Q: What does DD-RSH-CAM give for an Ir dopant on an Al site (Ir_Al) in Al3GaP4 in P-43m (an ordered alloy)?
A: The shortest Ir–P separation, defect charge -1 is 2.33 angstrom, the off-center displacement of Ir (charge state -1) is 0.00 angstrom, the shortest Ir–P separation, defect charge -2 is 2.31 angstrom and the off-center displacement of Ir (charge state -2) is 0.16 angstrom.